First-principles data

## Ca3OTe2 (#164)
DFT-LDA results
calculated band gap: 0.94 eV